First-principles data

a single Ir adatom at an A step (with a square microfacet) of fcc Co(111) by RPBE → energy at the lower step edge relative to the terrace -0.907 eV